{"formula": "Pb4Se3Te", "sg": "No. 123", "case": "(110) surface plane, 6.2 Å thin film", "xc": "DFT-r2SCAN", "calculated energy gap [eV]": 1.4}
{"formula": "GaZnAsS", "sg": "No. 160", "xc": "DFT-r2SCAN", "calculated energy gap [eV]": 1.5}
{"formula": "Ta8Co", "sg": "I4/mmm", "case": "(110) surface, 20.3 Å film", "xc": "HISS", "calculated energy gap [eV]": 0.0}
{"formula": "Sr2Ta2O7", "sg": "C2/m", "xc": "PBE0", "calculated energy gap [eV]": 6.9, "lab value": "Sr2Ta2O7 (Cmcm): band gap 4.55 eV (powder)"}
{"formula": "TaMoS4 (tantalum molybdenum sulfide)", "sg": "No. 7", "xc": "r2SCAN+SOC", "calculated energy gap [eV]": 0.0}
{"formula": "Ba2Ti3Se8 (barium titanium selenide)", "sg": "No. 12", "xc": "DFT-PBEsol", "calculated energy gap [eV]": 0.2}
{"formula": "Ra2LuMoO6 (radium lutetium molybdenum oxide)", "sg": "No. 225", "case": "(110) surface plane, 5.9 Å thin film", "xc": "DFT-HSE06", "calculated energy gap [eV]": 0.0}
{"formula": "HfTi7N4 (hafnium titanium nitride)", "sg": "No. 44", "case": "(010) surface plane, 6.9 Å thin film", "xc": "DFT-PBEsol", "calculated energy gap [eV]": 0.0}